Simulation summary

F₂ORe, manganese at the rhenium position in a sheet, 1 in 8 by r²SCAN (remark: doubtful) -> ionization potential 7.20 eV
ordered Sc₀.₇₅In₀.₂₅N (space group I4/mmm, No. 139), (100) facet, 4.5 Å film by r²SCAN -> ionization potential 4.03 eV
K₂NaNbSe₄ (space group I4̄2m, No. 121), (100) facet, 15.9 Å film by LDA (remark: doubtful: the cells may differ in a second way, such as a distortion that only some of them made, so their differences needn't come from the stated change) -> ionization potential 5.82 eV
CuTe₃TiTl (space group P2₁/m, No. 11), (010) facet, 7.8 Å film by r²SCAN+SOC -> ionization potential 5.05 eV